DFT results

Formula; Symmetry; Functional; Remark; Proportion of the equilibrium particle surface occupied by the dominant facet type [%]
Cu₄Rh; R3̄m, No. 166; r2SCAN; 59% if the elements aren't told apart; 42